Calculated properties

Compound & Case & Functional & Remark & Result \\
\hline
clean Cu$_2$O(111) surface & surface Cu atom (bonded to O, and to O of the adsorbate; 0.6 Å below the adsorbate-free surface's top heavy atom) beside intact adsorbed acetic acid, adsorption density 0.81 nm⁻² & r2SCAN ΔSCF on r2SCAN+rVV10 geometries & its lab check passed, but had no case like this; another termination may be more stable; the surface is metastable, as it has a lower form; includes a rearrangement of the slab; its calibration, in a metal, may not carry over; less sure for a transition metal in a compound & core-level Cu 2p3/2 binding energy (from the vacuum level of the adsorbate-free surface, calibrated to one measured line) 937.67 eV \\
clean Cu(111) surface & surface Cu atom (bonded to 9 Cu, and to F of the adsorbate; 0.1 Å above the adsorbate-free surface's top heavy atom; one of 2 alike) beside intact adsorbed GaF3, adsorption density 1.14 nm⁻² & PBEsol ΔSCF on r2SCAN+rVV10 geometries & its lab check passed, but had no case like this & core-level Cu 2p3/2 binding energy (from the Fermi level, calibrated to one measured line) 932.35 eV; core-level Cu 2p3/2 binding-energy shift (relative to the substrate's own line) -0.46 eV \\
hydroxylated monoclinic HfO2(-111), with 2.3 terminal OH and 2.3 bridging OH per nm² & Cu atom (in C5H12CuSi; bonded to 2 C, and to 2 O of the surface) of the adsorbed product of the step O-H* + Cu(hfac)(vtms) → O-Cu(vtms)* + Hhfac (vtms = vinyltrimethylsilane), coverage 0.76 per nm² & r2SCAN ΔSCF on r2SCAN+rVV10 geometries & its lab check passed, but had no case like this; its calibration, in a metal, may not carry over; the product may have lower forms; less sure for a transition metal in a compound & core-level Cu 2p3/2 binding energy (from the vacuum level of the adsorbate-free surface, calibrated to one measured line) 938.49 eV \\